r²SCAN gives Ba3Zn3(TeO6)(PO4)2 (space group P321, #150) a LTC in the direction of easiest heat flow at room temperature from the phonon Boltzmann equation at the r2SCAN level of 2.14 W/mK. HSE gives Tl4SiS4 (space group P2_1/c, #14) a theoretical minimum direct energy gap of 2.65 eV, a theoretical SOC-corrected band gap of 2.52 eV, a theoretical density of 6.03 g/cm3 and a formation energy ΔEcp relative to the most competing phases of -25 meV atom⁻¹. Measurements on Tl4SiS4 (monoclinic) find a density of 6.59 g/cm³ (calculated from lattice parameters, X-ray). Measurements on Tl4SiS4 (phase not stated) find a band gap of 2.2 eV.